DFT results

r2SCAN+rVV10 run on clean monoclinic HfO₂ (1̄11) surface, reaction SiH3(NiPr2) → SiH3* + NiPr2* (dissociative adsorption), simulation cell of area 1.31 nm² finished: d_Si–O (newly formed bond, final state) = 1.65 Å, d_N–Hf (newly formed bond, final state) = 2.16 Å